First-principles data

With DFT-HSE06, we obtain for Pb-site Sb in a sheet of PbBr$_{2}$ (11.1% Sb doping) a VBM depth below vacuum of 4.67 eV.
Calculations on a (100) film of SnGeSiN4 (about 14 Å thick (on the ordered crystal's own axes)) with DFT-r2SCAN yield a VBM depth below vacuum of 5.03 eV.